Simulation summary

## Ga3AlP4 (P-43m, no. 215), Mo_{Al}, alloy with an ordered atomic arrangement
r2SCAN results
dNN(Mo–P) at q = +1: 2.38 Å
off-centre displacement of the Mo atom at charge +1: 0.01 Å
dNN(Mo–P) at q = 0: 2.36 Å
off-centre displacement of the Mo atom at charge 0: 0.01 Å
dNN(Mo–P) at q = -1: 2.34 Å
off-centre displacement of the Mo atom at charge -1: 0.00 Å

## MgZnO2 (Pmc21), interstitial Co, an ordered alloy
DD-RSH-CAM results
dNN(Co–O) at q = +3: 1.77 Å
dNN(Co–O) at q = +2: 2.04 Å
dNN(Co–O) at q = 0: 1.90 Å

## a-SiO2 carrying 1.4 free OH nm⁻², ligand transfer O* + GeF4 → O-GeF3* + F*, which hands F to a top Si atom (originally bonded to 4 O), 1.45 nm² surface cell
transition-state theory on ωB97M-V//r2SCAN+rVV10 results
remark: not checked against measurements; a higher saddle may lie on the way; one patch of a glass that a learned potential made; the saddle covers only a later part of the step; the site is in a strained three-membered ring; the surface is metastable, as it has a lower form
log10 of the pseudo-first-order rate constant in s⁻¹ per free site, from the gas at 1 Torr and 150 °C: 0.5
log10 of the pseudo-first-order rate constant in s⁻¹ per free site, from the gas at 1 Torr and 250 °C: 0.5
log10 of the pseudo-first-order rate constant in s⁻¹ per free site, from the gas at 1 Torr and 350 °C: 0.6
log10 of the rate coefficient in s⁻¹ for crossing the activation barrier from the adsorbed state, 150 °C: 5.7
log10 of the rate coefficient in s⁻¹ for crossing the activation barrier from the adsorbed state, 250 °C: 6.9
log10 of the rate coefficient in s⁻¹ for crossing the activation barrier from the adsorbed state, 350 °C: 7.8

## *SiH4 + *F → *SiH3 + *HF on tetragonal MoSi2(112), Si-terminated, with 16.9 F/nm² preadsorbed, surface cell area 1.24 nm²
harmonic transition-state theory on r2SCAN+rVV10//rev-vdW-DF2 results
remark: the same calculation in rev-vdW-DF2 missed its lab check on clean surfaces' barriers; the surface itself rearranges; the layer has a lower arrangement that the search missed; the layer rearranges into a lower form than its reference; may include a further rebuilding of the surface; the barrier may be too low, as DFT didn't follow the whole path
log10 of the forward rate coefficient in s⁻¹ per surface site at 200 °C, for unit coverages of the reactants: -16.8
log10 of the forward rate coefficient in s⁻¹ per surface site at 300 °C, for unit coverages of the reactants: -11.6
log10 of the forward rate coefficient in s⁻¹ per surface site at 400 °C, for unit coverages of the reactants: -8.0

## clean Ru(0001), band of the C-O stretch of O bonded to C and Ru (the lower in wavenumber of 2 such; one mode per cell) at the reacting site after the step W(CO)6 → W(CO)5* + CO*, cell area 1.0 nm²
PBEsol results
remark: not checked against measurements; the product may have lower forms
IR intensity per cell with the field normal to the surface: 1.7 km/mol

## amorphous mixed oxide of indium, gallium and zinc in the atomic proportions 1:1:2, Ga atom (bonded to 4 O; 2.97 Å from the defect) at an O vacancy (charge +2; the missing O was bonded to 2 Ga and 1 Zn; nearest metals Zn at 2.6 Å, Ga at 2.9 Å, Ga at 3.0 Å, Zn at 3.1 Å and Zn at 3.2 Å)
r2SCAN results
remark: not checked against measurements; a learned potential made the glass; includes a lasting rearrangement of the glass; without the cell's charged background, about 0.2 eV higher per unit of positive charge; with the core hole its sign may differ
Ga 1s XPS binding energy shift (initial-state approximation) referenced to the mean of all Ga sites in the defect-free film: 0.63 eV
change in the atom's initial-state Ga 1s binding energy on introducing the defect: 0.26 eV

## amorphous ZrO2/amorphous SiO2 heterostructure, Zr atom (bonded to 6 O at 1.95 to 2.46 Å and 1 H at 1.98 Å; bonded to the added H; 1.4 Å into the amorphous ZrO2 from the interface) at interstitial H (charge -1; 3.1 Å into the amorphous ZrO2 from the interface) in a stack
PBEsol ΔSCF on HSE06 geometries results
remark: atoms' shifts narrowly missed their lab check; one small model of the interface
ΔBE(Zr 3d) vs. the interior mean of defect-free amorphous ZrO2: -0.29 eV
initial-state component of the Zr 3d binding-energy shift, referenced to the average peak position inside the pristine a-ZrO2: -0.31 eV
screening contribution to the Zr 3d binding-energy shift with respect to the average inside the a-ZrO2 without the defect: 0.02 eV

## reaction Ru(EtCp)2(g) + Al(C2H5)3(g) → RuAl(s) + 11/6 EtCpH(g) + 7/2 C2H4(g) + 1/6 CH4(g), EtCpH: 1-ethylcyclopentadiene
optB88-vdW//rev-vdW-DF2 results
remark: this method missed its lab check, putting depositions too far uphill
reaction energy from total electronic energies: 1.48 eV
reaction free energy at 200 °C with each gas at 1 bar: -1.29 eV
reaction free energy at 300 °C with each gas at 1 bar: -1.81 eV
reaction free energy at 400 °C with each gas at 1 bar: -2.33 eV

## aqueous conversion of [Ni(NH3)(H2O)5]³⁺ (octahedral, doublet) to [Ni(NH3)(H2O)5]³⁺ (octahedral, quartet)
LC-ωPBE-D3(BJ)/SMD//B3LYP-D4 with no outer waters results
remark: not checked against measurements
standard-state Gibbs free energy change (25 °C): 73.8 kJ/mol

## β-Si3N4(0001) surface terminated with 6.0 NH2 and 6.0 NH per nm², band of the antisymmetric Si-C stretch of CH3 bonded to Si (mixed with the rock of CH3 bonded to Si; the lower in wavenumber of 2 such; one mode per cell) at the reacting site after the step N-H* + SiMe3(NMe2) → N-SiMe2(NMe2)* + CH4, cell area 1.5 nm²
r2SCAN+rVV10 results
remark: the product may have lower forms
average length of the stretching bonds: 1.872 Å
Cartesian IFC between the bonded atoms in the bond direction: 14.3 eV/Å²
proportion of the band due to the named motion: 49 %

## the reaction N2O* → N2* + O* on Ir(111) precovered with 7.8 CO per nm², 1.03 nm² cell
harmonic transition-state theory on r2SCAN+rVV10//rev-vdW-DF2 results
remark: the same calculation in rev-vdW-DF2 missed its lab check on clean surfaces' barriers; the layer rearranges into a higher form than its reference, and a lower one may exist
log10 of the forward rate constant in s⁻¹ at 200 °C: 12.6
log10 of the forward rate constant in s⁻¹ at 300 °C: 12.7
log10 of the forward rate constant in s⁻¹ at 400 °C: 12.7

## amorphous HfO2 surface at a coverage of 6.7 F atoms per nm², Cl atom (bonded to B, and to Hf of the surface; Cl-B 1.97 Å, Cl-surface Hf 2.62 Å) of intact adsorbed BCl3, adsorption density 0.84 nm⁻²
r2SCAN ΔSCF on r2SCAN+rVV10 geometries results
remark: its lab check passed, but had no case like this; one small patch, and a learned potential made the glass; the surface is metastable, as it has a lower form
Cl 2p3/2 binding energy (referenced to the vacuum level of the adsorbate-free surface, calibrated to one measured line): 205.10 eV